Calculated properties

According to HSE06, AlO8TiW2 in P-1 has a computed least direct gap of 1.35 eV.
According to HSE06, Ge2N2O in Cmc21 has a computed least direct gap of 4.12 eV and a computed band gap with spin-orbit coupling of 4.12 eV.
At the HSE06 level, CeH4Ni in P21/m shows a computed least direct gap of 0.86 eV.
At the HSE06 level, TiSeS in P63mc shows a computed least direct gap of 0.68 eV, a computed band gap with spin-orbit coupling of 0.13 eV and a computed least direct gap with spin-orbit coupling of 0.53 eV.
At the HSE06 level, ClH5Rb6 in C2/m shows a computed least direct gap of 4.40 eV and a computed band gap with spin-orbit coupling of 4.40 eV.
According to HSE06, CsAuSe2S in C2/c has a computed least direct gap of 2.33 eV, a computed band gap with spin-orbit coupling of 2.06 eV and a computed least direct gap with spin-orbit coupling of 2.26 eV.
According to HSE06, RbBiCrI6 in C2 has a computed least direct gap of 2.57 eV and a computed band gap with spin-orbit coupling of 2.41 eV.
At the HSE06 level, Na3Mn2InS6 in P-1 shows a computed least direct gap of 1.70 eV.
According to HSE06, LN-type zinc metatitanate has a computed least direct gap of 4.64 eV and a computed band gap with spin-orbit coupling of 4.55 eV. Experiment gives ZnTiO3 (R-3) a band gap of 3.1 eV.
At the HSE06 level, Br9Ge2MgRb3 in P-3m1 shows a computed least direct gap of 2.57 eV and a computed band gap with spin-orbit coupling of 2.48 eV.
At the HSE06 level, RbAuNpTe3 in Cmcm shows a computed least direct gap of 1.31 eV.
According to GW (G0W0@r2SCAN), BaFMgSb in P4/nmm has a computed least direct gap of 2.24 eV, a quasiparticle weight at valence top of 0.78, a quasiparticle weight at conduction bottom of 0.80, a computed band gap with spin-orbit coupling of 2.04 eV and a computed least direct gap with spin-orbit coupling of 2.04 eV.